compound; system; functional; remark; stable charge state at the VBM of 4H-SiC [e]; stable charge q for a Fermi energy at the 4H-SiC conduction-band edge [e]
Si vacancy near the interface of SiO2 on 4H-SiC(11-20); 0.7 Å into the 4H-SiC from interface 2, at a site bonded to 3 C + 1 O; TASK; "one site in one model; shallow levels aren't counted; the defect moves or rebonds away from this site; includes a wider rearrangement of the stack; probably a metastable form"; 2; -2